1. silver tetrathiophosphate (Ag3PS4) [Pmn21]: HSE06 (remark: without LO-TO splitting) highest-frequency Γ mode without LO–TO splitting 550 cm-1